Simulation summary

With rev-vdW-DF2, we obtain for the band of the N-N stretch of NH2 bonded to N and Rh (mixed with the wag of NH2 bonded to N and Rh; one mode per cell) at the reacting site after the step N2H4 → NHNH2* + H* (N2H4 dissociates at a bond to H) on bare rhodium (111) substrate (slab model with a cell area of 1.0 nm²) (remark: such values missed their lab check in r2SCAN+rVV10; the product may have lower forms) a harmonic frequency ω of 887 cm^-1.
Calculations on the band of the bend of OH bonded to Si (the higher in wavenumber of 2 such; one mode per cell) at the reacting site after the step O-HfI3* + NH3 → O-HfI2(NH2)* + HI (earlier: HfI4 binds at O-H and loses I as HI) on (101) surface of α-cristobalite SiO2 with 4.9 Q³ silanols/nm² (slab model with a cell area of 1.6 nm²) with r2SCAN+rVV10 (remark: such values missed their lab check in r2SCAN+rVV10; the product may have lower forms) yield a harmonic frequency ω of 1126 cm^-1 and a harmonic frequency of the deuterated isotopologue (D replacing H) of 833 cm^-1.
With HSE06 at r2SCAN's lattice, we obtain for the (B_Ga–v_Ga) defect complex in GaN (gallium nitride) (charge -2, C1 symmetry, local vibrational mode: the highest of 5 found about its light atoms) (remark: the defect has a further local mode, which wasn't calculated) a harmonic frequency ω of 825 cm^-1.
Calculations on the band of the skeletal bend at W bonded to five F and three Ru (mixed with the Ru-F stretch of F bonded to Ru and W; the lower in wavenumber of 2 such; one mode per cell) at the reacting site before the step WF5* → WF4* + F* (earlier: WF6 dissociates at its bond to F) on bare ruthenium (0001) substrate (slab model with a cell area of 1.0 nm²) with r2SCAN+rVV10 (remark: such values missed their lab check in r2SCAN+rVV10) yield a harmonic frequency ω of 323 cm^-1.
Calculations on a gain peak (mostly the C-H stretch of CH3 bonded to C) in the infrared difference spectrum (after less before, reacting groups only, field normal to the surface, 20 cm-1 line width) of the step O-H* + AlEt3 → O-AlEt2* + C2H6 on hydroxylated (-111) face of monoclinic-phase HfO2 with singly coordinated OH at 2.3 nm⁻² and bridging OH at 2.3 nm⁻² (slab model with a cell area of 1.3 nm²) with r2SCAN+rVV10 (remark: such values missed their lab check in r2SCAN+rVV10; the product may have lower forms) yield a harmonic frequency ω of 2930 cm^-1.
Calculations on the band of the symmetric Si-C stretch of CH3 bonded to Si (mixed with the symmetric Si-O stretch of O bonded to two Si; the lower in wavenumber of 2 such; one mode per cell) at the reacting site after the step O-H* + SiMe3(NMe2) → O-SiMe3* + HNMe2 on Si0.5Ge0.5(100) with each dimer bearing OH at its Si end and H at its Ge end, on alternating sides from dimer to dimer along the row (slab model with a cell area of 1.2 nm²) with r2SCAN+rVV10 (remark: one random arrangement of the alloy; the product may have lower forms) yield a harmonic frequency ω of 575 cm^-1 and a harmonic frequency of the deuterated isotopologue (D replacing H) of 527 cm^-1.
With r2SCAN+rVV10, we obtain for a gain peak (mostly the antisymmetric N-C stretch of CH2 bonded to C and N; the lower in wavenumber of 2 such) in the infrared difference spectrum (after less before, reacting groups only, field normal to the surface, 20 cm-1 line width) of the step Si-H* + Hf(NEt2)4 → Si-Hf(NEt2)3* + HNEt2 on H–Si(100)(2×1) with one Si–H bond per dimer atom (slab model with a cell area of 1.2 nm²) (remark: the product may have lower forms) a harmonic frequency ω of 1168 cm^-1.
With r2SCAN+rVV10, we obtain for the band of the symmetric Ru-C stretch of C bonded to O and Ru (mixed with the symmetric Ru-C stretch of C bonded to three C and Ru; skeletal bend at C bonded to three C and Ru; one mode per cell) at the reacting site after the step Ru(dmbd)(CO)3 → Ru(dmbd)(CO)2* + CO (dmbd = 2,3-dimethylbutadiene) on surface-hydroxylated α-Al2O3(0001) with bridge-bonded OH at an areal density of 15.3 nm⁻² (slab model with a cell area of 1.4 nm²) (remark: such values missed their lab check in r2SCAN+rVV10; the product may have lower forms) a harmonic frequency ω of 492 cm^-1.
Calculations on the P_i defect in InP (indium phosphide) (charge -1, C2 symmetry, local vibrational mode: the 2nd highest of 4 found about its light atoms) with RPBE at r2SCAN's lattice (remark: may depend on the cell's size and k-points) yield a harmonic frequency ω of 375 cm^-1.
With rev-vdW-DF2, we obtain for the band of the antisymmetric N-H stretch of weakly hydrogen-bonded NH2 bonded to Si (one mode per cell) at the reacting site after the step N-H* + Hf(NMe2)4 → N-Hf(NMe2)3* + HNMe2 on a-Si3N4 with 4.3 NH2 sites/nm² and 4.3 NH sites/nm² (slab model with a cell area of 1.2 nm²) (remark: such values missed their lab check in r2SCAN+rVV10; one small patch, and a learned potential made the glass; the product may have lower forms) a harmonic frequency ω of 3450 cm^-1.
With PBEsol at r2SCAN's lattice, we obtain for interstitial H next to interstitial H in zinc-blende GaP (F-43m) (charge 0, D2d symmetry, local vibrational mode: the 2nd highest of 3, mainly a rattling of the whole H2 molecule, 2-fold degenerate) a harmonic frequency calculated in the 64-atom host supercell with one k-point of 785 cm^-1.
With r2SCAN, we obtain for Al on La's site next to N on O's site in hexagonal La2O3 (P-3m1) (charge -1, at a 4-fold site of O, C1 but nearly Cs symmetry, local vibrational mode: the highest of 4, shared by the defect's Al and N) (remark: its lab check passed, but had no case like this) a harmonic frequency ω of 700 cm^-1, a localised-mode wavenumber in the harmonic approximation for ¹⁵N rather than ¹⁴N on the defect's N site of 684 cm^-1 and a harmonic LVM frequency with one ¹⁶O located 1.84 Å from the defect Al replaced by ¹⁸O of 699 cm^-1.
Calculations on the band of the umbrella of CH3 bonded to N (4 modes per cell) at the reacting site after the step Hf(NEtMe)4 → Hf(NEtMe)3* + NEtMe* on clean (100) face of germanium with p(2×2)-ordered buckled dimers (slab model with a cell area of 1.3 nm²) with rev-vdW-DF2 (remark: the product may have lower forms) yield an intensity-weighted mean harmonic frequency of 1383 cm^-1.
With r2SCAN+rVV10, we obtain for the band of the antisymmetric Al-C stretch of CH3 bonded to Al (mixed with the skeletal bend at Al bonded to two C and two O; one mode per cell) at the reacting site after the step O-H* + AlMe3 → O-AlMe2* + CH4 on a-InGaZnO4 with 6.9 surface OH sites per nm² (slab model with a cell area of 1.2 nm²) (remark: such values missed their lab check in r2SCAN+rVV10; one small patch, and a learned potential made the glass; the product may have lower forms) a harmonic frequency ω of 681 cm^-1.
Calculations on the band of the rock of CH3 bonded to Si (mixed with the antisymmetric Si-C stretch of CH3 bonded to Si; the 2nd highest in wavenumber of 3 such; 2 modes per cell) at the reacting site before the step SiMe3* → SiMe2* + Me* (earlier: SiMe3(NMe2) dissociates at its bond to NMe2) on bare Al(111) (1.1 nm² cell) with rev-vdW-DF2 (remark: such values missed their lab check in r2SCAN+rVV10) yield an intensity-weighted mean harmonic frequency of 709 cm^-1.
With r2SCAN+rVV10, we obtain for the band of the rock of CH3 bonded to Si (mixed with the antisymmetric Si-C stretch of CH3 bonded to Si; the 2nd highest in wavenumber of 3 such; 2 modes per cell) at the reacting site after the step O-H* + SiMe3(NMe2) → O-SiMe3* + HNMe2 on Y2O3(111) (bixbyite, hydroxylated, 3.1 bridging OH/nm²) (slab model with a cell area of 1.9 nm²) (remark: such values missed their lab check in r2SCAN+rVV10; the product may have lower forms) an intensity-weighted mean harmonic frequency of 742 cm^-1 and a harmonic frequency of the deuterated isotopologue (D replacing H) of 609 cm^-1.
With HSE06 at r2SCAN's lattice, we obtain for the (v_Al–H_i) defect complex in AlN (aluminum nitride) (charge -1, C1 but nearly Cs symmetry, local vibrational mode: the 3rd highest of 3, a bend or wag of H across its bond to N) a harmonic frequency ω of 965 cm^-1.
Calculations on the (O_S–v_Mo) defect complex in molybdenite (molybdenum disulfide) (P63/mmc) (2H polytype, at the measured lattice, charge -2, C1 symmetry, local vibrational mode: the only one found about its light atoms) with PBEsol (remark: the structure may be metastable in r2SCAN) yield a harmonic frequency ω of 600 cm^-1.
With PBEsol at r2SCAN's lattice, we obtain for the (Si_C–Ti_Si) defect complex in 4H-silicon carbide (4H polytype, charge +3, Cs symmetry, local vibrational mode: the 3rd highest of 6, mostly of atoms other than the defect's Si, in a phonon gap) (remark: its lab check passed, but had no case like this; the ground state's spin is unsure) a harmonic frequency ω of 673 cm^-1.
With HSE06 at r2SCAN's lattice, we obtain for the (Al_Zn–Na_Zn) defect complex in ZnO (zinc oxide) (charge 0, C1 symmetry, local vibrational mode: the highest of 7, mainly a stretch of O-Al) (remark: its lab check passed, but had no case like this) a harmonic frequency ω of 769 cm^-1.
Calculations on the (B_Be–H_i) defect complex in wurtzite beryllium oxide (P63mc) (charge 0, Cs symmetry, local vibrational mode: the highest of 3, mainly a stretch of B-H) with HSE06 at r2SCAN's lattice yield a harmonic frequency ω of 2996 cm^-1.
Calculations on the band of the rock of CH3 bonded to N (the 2nd highest in wavenumber of 4 such; one mode per cell) at the reacting site after the step Hf(NMe2)4 → Hf(NMe2)3* + NMe2* on bare iridium (111) substrate (slab model with a cell area of 1.0 nm²) with rev-vdW-DF2 (remark: such values missed their lab check in r2SCAN+rVV10; the product may have lower forms) yield a harmonic frequency ω of 1154 cm^-1.
Calculations on the band of the symmetric Mo-C stretch of C bonded to three Mo and O (one mode per cell) at the reacting site after the step W(CO)6 → W(CO)5* + CO* on bare Mo(110) (1.1 nm² cell) with r2SCAN+rVV10 (remark: such values missed their lab check in r2SCAN+rVV10; the product may have lower forms) yield a harmonic frequency ω of 528 cm^-1.